| Compound | System | Functional | Si-H separation at the saddle point for the dissociating bond [Å] | ν‡ (magnitude of the imaginary frequency, fixed slab) [cm^-1] | Bader charge on the adsorbate in the transition state (net) [e] | ZPE(TS) − ZPE(reactant state) [eV] |
|---|---|---|---|---|---|---|
| dissociation of adsorbed SiH3CH3 into SiH2CH3* and H* on the Co/Si-terminated (100) surface of CoSi at a Cp precoverage of 1.9 nm⁻² | A = 1.56 nm² | rev-vdW-DF2 | 2.50 | 434 | -0.24 | -0.08 |